Calculated properties

MS-PBEl run on MoCr (Pm-3m), (110) surface, 8.4 Å film (remark: doubtful: it includes the strain energy of another functional's geometry) finished: surface energy = 3.19 J/m2
r2SCAN run on (0 1 0)-oriented Tl4InI5 surface (Immm), 6.9 Å thick layer finished: surface energy = 0.07 J/m2
r2SCAN+D3(BJ)-ATM run on (1 1 0)-oriented VMo surface (Fd-3m), 17.2 Å thick layer finished: surface energy = 3.19 J/m2
PBEsol run on (1 0 0)-oriented Hf2Se3 surface (P2_1/m), 12.7 Å thick layer finished: surface energy = 0.77 J/m2
MEAM (force field) run on (10-10)-oriented MnNi5 surface (P-62m), 14.8 Å thick layer finished: surface energy = 1.87 J/m2
HSE06 run on (1 0 0)-oriented Ta2Rh3 surface (Fdd2), 9.4 Å thick layer (remark: doubtful: it includes the strain energy of another functional's geometry) finished: surface energy = 2.62 J/m2
N12 run on Cs2SnCl4Br2 (I4/mmm), (100) surface, 7.5 Å film (remark: doubtful: it includes the strain energy of another functional's geometry) finished: surface energy = 0.04 J/m2
SevenNet-0 (machine-learned potential) run on (1 1 0)-oriented K2Pd3Se4 surface (Fmmm), 10.9 Å thick layer finished: surface energy = 0.42 J/m2
PBEsol run on (0 0 1)-oriented SrPt2As2 surface (P2_1/c), 13.3 Å thick layer finished: surface energy = 0.75 J/m2
LDA run on CdHg3Se2Te2 (R3m), (11-20) surface, 11.2 Å film (remark: doubtful: it includes the strain energy of another functional's geometry) finished: surface energy = 0.26 J/m2
HSE06 run on (11-20)-oriented Pd3AuSn6 surface (R-3m), 4.4 Å thick layer (remark: doubtful: it includes the strain energy of another functional's geometry) finished: surface energy = 0.70 J/m2
PET-OMat-S (machine-learned potential) run on (0 0 1)-oriented FeGeO3 clinopyroxene surface (C2/c), 7.5 Å thick layer finished: surface energy = 1.09 J/m2
HSE06 run on (11-20)-oriented InAlSbAs surface (P3m1), 8.6 Å thick layer finished: surface energy = 0.49 J/m2
rev-vdW-DF2 run on (1 0 0)-oriented MgTaRh2 surface (I4/mmm), 6.3 Å thick layer (remark: doubtful: it includes the strain energy of another functional's geometry) finished: surface energy = 2.13 J/m2
PBEsol run on (1 0 0)-oriented ZrNi2Si2 surface (P4/nmm), 3.8 Å thick layer finished: surface energy = 2.09 J/m2
r2SCAN+D3(BJ)-ATM+SOC run on (1 1 0)-oriented LaPtGeSi surface (P2_1/m), 9.0 Å thick layer (remark: doubtful: it includes the strain energy of another functional's geometry) finished: surface energy = 1.55 J/m2
PET-OMat-S (machine-learned potential) run on (1 0 1)-oriented Ti4CoBi2 surface (I4/mcm), 10.9 Å thick layer finished: surface energy = 1.44 J/m2
PET-OMat-S (machine-learned potential) run on (11-20)-oriented Ga2Al2BAs5 surface (R3m), 5.8 Å thick layer finished: surface energy = 0.52 J/m2
HSE06 run on CoTeO3 (Pnma), (001) surface, 10.5 Å film (remark: not the ground state) finished: surface energy = 0.43 J/m2
HSE06 run on HfGe2BiO8 (I-4m2), (100) surface, 3.4 Å film (remark: doubtful: it includes the strain energy of another functional's geometry) finished: surface energy = 0.78 J/m2
r2SCAN+SOC run on (1 1 0)-oriented CsCl-type LaTl surface, 8.3 Å thick layer (remark: doubtful: it includes the strain energy of another functional's geometry) finished: surface energy = 0.81 J/m2
r2SCAN run on (1 1 0)-oriented Fr2NaFeCl6 surface (Fm-3m), 14.6 Å thick layer finished: surface energy = 0.24 J/m2
r2SCAN+SOC run on (1 0 0)-oriented LaTiAlGe2 surface (I-4m2), 4.1 Å thick layer (remark: doubtful: it includes the strain energy of another functional's geometry) finished: surface energy = 1.27 J/m2
PET-OMat-S (machine-learned potential) run on (10-11)-oriented Rh2NiAl4 surface (R-3m), 14.1 Å thick layer finished: surface energy = 1.83 J/m2
MACE-MPA-0 (machine-learned potential) run on (1 1 0)-oriented TaCoCuAl surface (F-43m), 8.4 Å thick layer finished: surface energy = 1.88 J/m2
r2SCAN run on Sr4Ca3Zn2 (C2/m), (010) surface, 8.5 Å film finished: surface energy = 0.48 J/m2
r2SCAN run on (1 1 0)-oriented FeCo2Ni surface (P4mm), 3.5 Å thick layer (remark: doubtful: it includes the strain energy of another functional's geometry) finished: surface energy = 2.44 J/m2
HISS run on (0 1 0)-oriented NbW2Mo3 surface (Cmmm), 14.2 Å thick layer (remark: doubtful: it includes the strain energy of another functional's geometry) finished: surface energy = 4.80 J/m2
r2SCAN+SOC run on (1 1 0)-oriented Nb3Ru4Al surface (P4/mmm), 10.8 Å thick layer (remark: doubtful: it includes the strain energy of another functional's geometry) finished: surface energy = 2.22 J/m2
optB86b-vdW run on (0 0 1)-oriented TaNi surface (P4/nmm), 17.3 Å thick layer (remark: doubtful: it includes the strain energy of another functional's geometry) finished: surface energy = 3.57 J/m2
LDA run on (3 1 1)-oriented Li2O surface (Fm-3m), 9.7 Å thick layer (remark: doubtful: it includes the strain energy of another functional's geometry) finished: surface energy = 1.73 J/m2
SCAN+rVV10 run on Ir2Al8Ge (C2/m), (010) surface, 21.4 Å film (remark: doubtful: it includes the strain energy of another functional's geometry) finished: surface energy = 1.62 J/m2